First-principles data

According to r2SCAN meta-GGA, TiCu₂Al in P4mm has a cell parameter a of 2.914 angstrom, a c-axis length of 6.393 angstrom, a mass per unit volume of 6.176 g cm⁻³ and a mean NN distance of 2.536 angstrom.